Within TM, BiS6Sc3 (space group P2_1/m) is found to have a theoretical min. direct gap of 1.616 eV.

MgCd4Se5 (space group Cm) was studied in r2SCAN meta-GGA, where its theoretical min. direct gap equals 1.411 eV.